DFT results

compound; symmetry; functional; V/N [A^3/atom]
AgAl5; P-3m1; r²SCAN; 16.1